Simulation summary

the reaction MoI2* → MoI* + I* on Mo/Si-terminated tetragonal MoSi2(110)
functional: rev-vdW-DF2
remark: the saddle has no imaginary mode on a rigid slab
Mo-I distance in the transition state (breaking bond): 3.81 Å
net Bader charge on the adsorbate in the transition state: -0.69 e
zero-point correction to the forward barrier: -0.01 eV